Within PBEsol, a (100)-oriented Pt2SiSn surface (Pmn2_1) (5.4 Å thick) is found to have a surface energy of 1.39 J/m^2.
Within MACE-MPA-0 (machine-learned potential), the (001) surface of MgCuAl2 (Cmcm) (7.1 Å film) is found to have a surface energy of 1.17 J/m^2.
The (010) face of bismuth sulfide iodide (BiSI) (Pnma) (6.2 Å thick) was studied in PET-OMat-S+D3(BJ) (machine-learned potential), where its surface energy equals 0.55 J/m^2.
Within PBEsol, the (11-20) face of cadmium silicon arsenide (CdSiAs2) (R3m) (6.1 Å thick) is found to have a surface energy of 0.35 J/m^2.
The (010) surface of Al3NPSb (Cm) (5.4 Å film) was studied in r2SCAN, where its surface energy equals 0.75 J/m^2.
The (001) surface of Al (Fm-3m) (22.1 Å film) was studied in MACE-MPA-0 (machine-learned potential), where its surface energy equals 1.00 J/m^2. Measurements on Al (Fm-3m) find a mean surface energy of 0.98 J/m² (crystal-vapor).
Within optB88-vdW, a (11-20)-oriented wurtzite cadmium telluride surface (P6_3mc) (11.5 Å thick) is found to have a surface energy of 0.30 J/m^2.
Within MEAM (force field), the (10-10) surface of hcp Pb (P63/mmc) (17.9 Å film) is found to have a surface energy of 0.36 J/m^2. As measured, Pb (fcc, Fm-3m) has a mean surface energy of 0.56 J/m².
Within RPBE, a (11-20)-oriented RhRu surface (P-6m2) (8.1 Å thick) (remark: doubtful: it includes the strain energy of another functional's geometry) is found to have a surface energy of 2.66 J/m^2.
Within PBE, a (110)-oriented Al2NiRu surface (P4/mmm) (8.4 Å thick) (remark: doubtful: it includes the strain energy of another functional's geometry) is found to have a surface energy of 1.93 J/m^2.
Within MACE-MPA-0 (machine-learned potential), a (010)-oriented HfS4Sn surface (Pc) (6.3 Å thick) is found to have a surface energy of 0.27 J/m^2.
Within SevenNet-0 (machine-learned potential), the (001) surface of IrO2 (P42/mnm) (4.8 Å film) is found to have a surface energy of 1.81 J/m^2.
Within PET-OMat-S (machine-learned potential), the (10-10) surface of wurtzite GaP (P63mc) (10.1 Å film) is found to have a surface energy of 0.64 J/m^2. In the lab, GaP (F-43m) shows a surface energy of 1.5 J/m² (single crystal, (110) face, indentation bend fracture).
a (010)-oriented Al5As3PSb surface (Cm) (8.1 Å thick) was studied in LDA (remark: doubtful: it includes the strain energy of another functional's geometry), where its surface energy equals 0.87 J/m^2.
a (11-20)-oriented wurtzite cadmium sulphide surface (P6_3mc) (6.3 Å thick) was studied in PBE, where its surface energy equals 0.34 J/m^2.
a (010)-oriented CaLa5 surface (C2/m) (7.5 Å thick) was studied in PBEsol, where its surface energy equals 1.05 J/m^2.